Within HSE, Ti on the Ta site in AlB2-type tantalum diboride (1/8 substitution) (remark: doubtful: it includes the strain energy of another functional's geometry) is found to have a substitutional energy of -1.57 eV.
Within HSE, a (111) slab of cubic Ra2Sn (Fm-3m) (4.9 Å thin film) is found to have a calculated band gap of 0.22 eV.
Within GGA-PBEsol, Zr on the La site in trigonal La2Zn3Al6 (P31m) (1/6 substitution) is found to have a density of electronic states g(E) within roughly 0.4 eV on either side of the Fermi level of 0.284 states/eV per atom.
Within GGA-PBEsol, a neutral Sc vacancy in Sc4TiAl3 (P4/mmm) (32-atom cell, from the pure elements) is found to have an E_f of 2.35 eV.
Within GGA-PBEsol, a neutral Se vacancy (site 2 of 4) in monoclinic Ge2SSe (Cm) (48-atom supercell, referenced to the pure elements) is found to have an E_f of 2.42 eV.
Within LDA (VWN), a (10-10) slab of Y2Pt4InAl (roughly 8 Å in thickness, outermost Pt sites occupied by Ag) is found to have a density of electronic states g(E) within roughly 0.2 eV on either side of the Fermi level of 0.589 states/eV per atom.
P substituting for Ti in Ruddlesden–Popper Sr3Ti2O7 (I4/mmm) (1 in 8) was studied in MACE-MPA-0 (machine-learned potential), where its substitutional energy equals 3.68 eV.
A neutral Al vacancy (next to 5 Al, 1 Cu and 4 Pt) in tetragonal Pt2CuAl3 (P-4m2) (24-site supercell) was studied in r²SCAN, where its average outward displacement of the defect's nearest neighbors equals -0.009 Å and its maximum host-atom displacement equals 0.067 Å.
Within r²SCAN, As on the Bi site in orthorhombic BiInS3 (Pnma) (1/8 substitution) is found to have an a-axis lattice constant of 9.444 Å, a b of 3.911 Å, a unit-cell edge length c of 13.30 Å, a ⟨dNN⟩ (dopant site, 6-fold coordination) of 2.803 Å and a change in cell volume per atom of 0.114 %.
P on the O site in tetragonal rutile tin(IV) oxide (P doping level: 3.12%) was studied in optB88-vdW, where its total spin magnetic moment of the cell equals 1 μB and its highest spin magnetic moment among all atomic sites equals 0.387 μB.
Cu on the Ti site in cubic strontium titanium trioxide (Pm-3m) (1/7 substitution) was studied in r²SCAN, where its total spin magnetic moment of the cell equals 2.997 μB and its highest spin magnetic moment among all atomic sites equals 0.984 μB.
Within HSE, a (11-20) slab of rhombohedral Sc4IrCoNi2 (R-3m) (6.6 Å thin film) is found to have a calculated band gap of 0.00 eV.
Within optB88-vdW, Hf on the Sc site in tetragonal ScNbAs (P4/nmm) (1/8 substitution) is found to have a density of electronic states g(E) within roughly 0.4 eV on either side of the Fermi level of 0.591 states/eV per atom.
tetragonal Nb2Fe (I4/mcm) was studied in PET-OMat-S (machine-learned potential), where its formation energy equals -0.03 eV per atom.
tetragonal Mo8Ru (I4/mmm) was studied in r²SCAN, where its a-axis lattice constant equals 9.412 Å, its unit-cell edge length c equals 3.141 Å, its density equals 10.37 g/cm^3, its average nearest-neighbor distance ⟨dNN⟩ equals 2.699 Å and its shortest interatomic distance equals 2.682 Å.
Within HSE, a (10-10) slab of trigonal NiAl5 (P-3m1) (7.3 Å thin film) is found to have a calculated band gap of 0.00 eV.
The (001) surface of TaNi (P4/nmm) (11.5 Å film) was studied in WC, where its density of electronic states g(E) within roughly 0.2 eV on either side of the Fermi level equals 0.900 states/eV per atom.
Within optB88-vdW, Mg substituting for Ag in AgC2N3 (Pnma) (1 in 8) (remark: doubtful: it includes the strain energy of another functional's geometry) is found to have a substitutional energy of -1.69 eV.
Within r²SCAN, a (001) slab of monoclinic Pd2Au4In3 (C2/c) (10.2 Å thin film) is found to have a surface energy per unit area of 0.80 J/m^2.
Within GGA-PBEsol, Sr2CaIn2As4 (C2/m) is found to have a shortest interatomic distance of 2.602 Å.
Within mBEEF, a neutral Al vacancy (site 1 of 4) in monoclinic In4Al4P5Sb3 (Pm) (64-site supercell) is found to have a calculated maximum gap around the Fermi energy of 0.691 eV and a calculated gap between the highest occupied and lowest unoccupied levels of 0.000 eV.
A (100) slab of tetragonal YBiV2O8 (I-4m2) (10.8 Å thin film) was studied in r²SCAN, where its surface energy per unit area equals 0.51 J/m^2.
Within r²SCAN, a (100) film of Pd7In (about 8 Å thick, with Al for the outermost In) is found to have a vacuum work function of 4.96 eV.
A (10-10) slab of trigonal MgZn2F6 (P-31m) (8.8 Å thin film) was studied in HSE, where its ionization potential equals 9.35 eV.
rhombohedral Sn6CuAg5 (R-3) was studied in PET-MAD-S 1.6 (machine-learned potential), where its V/N equals 22.5 Å³ per atom.
A neutral Se vacancy (site 2 of 2) in PbSnSSe (Cm) (36-atom cell, from the pure elements) was studied in HSE (remark: doubtful: it includes the strain energy of another functional's geometry), where its E_f equals 2.26 eV.
orthorhombic Ir2Ni (Immm) was studied in EV93, where its density of electronic states g(E) within roughly 0.2 eV on either side of the Fermi level equals 1.136 states/eV per atom and its mean Fermi speed equals 3.556 10⁵ m/s.
Si on the Sb site in tetragonal Ti2Ni9Sb (P4/mmm) (1/4 substitution) was studied in HSE, where its density of electronic states g(E) within roughly 0.4 eV on either side of the Fermi level equals 0.252 states/eV per atom.
A nanosheet of monoclinic RhTeBr (C2/m) (1L) was studied in PBEsol+DMFT, where its highest long-lived on-site d-electron moment in the paramagnetic (PM) phase equals 0.024 μB and its largest unscreened (instantaneous) d-shell local moment equals 1.134 μB.
Within HSE, Al on the B site in orthorhombic ruthenium diboride (1/16 substitution) is found to have a density of electronic states g(E) within roughly 0.4 eV on either side of the Fermi level of 0.157 states/eV per atom.
A (10-10) slab of hexagonal HfRh3Ge2 (P63/mmc) (11.0 Å thin film) was studied in mTASK, where its vacuum work function equals 4.14 eV.
Within r²SCAN, a neutral As vacancy (site 2 of 5) in monoclinic In3Ga3PAs5 (Pm) (24-atom supercell, referenced to the pure elements) is found to have an E_f of 3.31 eV.